rhombohedral AgAu2Zn (space group R-3m) / r2SCAN+D3(BJ) (remark: without LO-TO splitting) / highest-frequency Γ mode without LO–TO splitting 203 cm⁻¹
rhombohedral Al2CaP2 (space group R-3m) / PBEsol / elastic tensor component C44 42.29 GPa / νH 0.232 / longitudinal wave velocity of the polycrystalline aggregate 7.338 km/s / polycrystalline shear wave velocity 4.338 km/s / Debye temperature from elastic constants 518.8 K
orthorhombic NbPd (space group Pmma) / MS-B86bl / N(E) within ~0.2 eV of EF 0.975 states/eV per atom / mean Fermi velocity ⟨vF⟩ 3.646 10⁵ m/s
tetragonal HI2Rb (space group I4/mcm) / sX-LDA / average electron effective mass 0.70 m_0